When unstrained ZnS (8H, P63mc) is measured, the band gap is 3.83 eV. According to evGW@r2SCAN, 8H-ZnS (+1.6% biaxial strain in the (11-20) plane) has a computed E$_{g}$ of 3.79 eV.

At the hybrid DFT (HSE06) level, Sr2RuAlO6 [Fm-3m] (remark: not the ground state) shows a computed E$_{g}$ of 1.83 eV.